DFT results

When Se-site As in free-standing 1T-ZrSe2 single layer is calculated with dielectric-dependent range-separated hybrid r2SCAN, the preferred charge state when the Fermi level lies at the middle of the band gap is -1 e, the highest stable charge state is 2 e and the smallest stable q (signed) is -1 e.

When an adatom of Ti on free-standing monolayer 1T-PtS2 is calculated with dielectric-dependent range-separated hybrid r2SCAN, the preferred charge state when the Fermi level lies at the middle of the band gap is 0.00 e, the highest stable charge state is 2 e and the smallest stable q (signed) is -1 e.

We ran DFT-HSE06 on a single Cl-for-S substitution in a freestanding 2H-WS2 monolayer strained in plane to εxx = εyy = +4% and found that its preferred charge state when the Fermi level lies at the middle of the band gap is 1 e, its highest stable charge state is 1 e and its smallest stable q (signed) is 0.00 e.

We ran dielectric-dependent range-separated hybrid r2SCAN on single O vacancy in a freestanding SnO monolayer (remark: a further charge may be stable) and found that its preferred charge state when the Fermi level lies at the middle of the band gap is 0.00 e, its highest stable charge state is 2 e and its smallest stable q (signed) is -2 e.

We ran rev-vdW-DF2 on Ag-for-Pd substitution in suspended single-layer penta-PdSe2 and found that its preferred charge state when the Fermi level lies at the middle of the band gap is 0.00 e.

We ran rev-vdW-DF2 on Al adatom on a freestanding 2H-MoSe2 monolayer and found that its preferred charge state when the Fermi level lies at the middle of the band gap is 1 e.

When P_Se in free-standing puckered monolayer GeSe is calculated with rev-vdW-DF2, the preferred charge state when the Fermi level lies at the middle of the band gap is -1 e.

When Se on S's site in free-standing monolayer 1T-HfS2 is calculated with rev-vdW-DF2, the preferred charge state when the Fermi level lies at the middle of the band gap is 0.00 e.

We ran rev-vdW-DF2 on isolated B adatom on an unsupported hBN monolayer and found that its preferred charge state when the Fermi level lies at the middle of the band gap is 0.00 e.

When Ni substituting for S in free-standing monolayer 2H-MoS2 is calculated with dielectric-dependent range-separated hybrid r2SCAN, the preferred charge state when the Fermi level lies at the middle of the band gap is 0.00 e, the highest stable charge state is 1 e and the smallest stable q (signed) is -1 e.

When H adatom on freestanding monolayer 1T-HfSe2 is calculated with DFT-HSE06, the preferred charge state when the Fermi level lies at the middle of the band gap is 1 e, the highest stable charge state is 1 e and the smallest stable q (signed) is -1 e.

We ran dielectric-dependent range-separated hybrid r2SCAN on Se-site O in free-standing 1T-PtSe2 single layer and found that its preferred charge state when the Fermi level lies at the middle of the band gap is 0.00 e, its highest stable charge state is 0.00 e and its smallest stable q (signed) is -1 e.